Calculated properties

| Crystal | Symmetry | Case | Theory | Remark | Volume [Å³/atom] |
|---|---|---|---|---|---|
| Na2AuGaF6 | C2/m, monoclinic | under biaxial strain of +1% in the (100) plane | PET-OMAD-S (machine-learned potential) | - | 15 |
| Cs2InCrI6 | Fm-3m, cubic | - | r2SCAN50 | not the ground state | 43 |
| MnCuCo4Sn2 | P4/mmm, tetragonal | under biaxial strain of +1.5% in the (001) plane | DFT (r2SCAN) | doubtful: it relaxed to a cell whose proportions differ from the given one's by over 8% | 13 |
| Ga4N2PSb | Amm2, orthorhombic | - | DFT (r2SCAN) | - | 17 |